Calculated properties

Within r2SCAN+rVV10, orthorhombic CrCoCs2S4 (Fddd) is found to have a max. atomic moment of 2.14 μ_B, a magnetization of 0.00 T and a FM stabilisation energy against the most favourable competing order of -66 meV per magnetic atom.
MnFeNi2 (P4/mmm) was studied in DFT (r2SCAN), where its max. atomic moment equals 3.64 μ_B, its magnetization equals 2.04 T, its absolute DOS spin polarization at EF equals 64 % and its FM stabilisation energy against the most favourable competing order equals 11 meV per magnetic atom.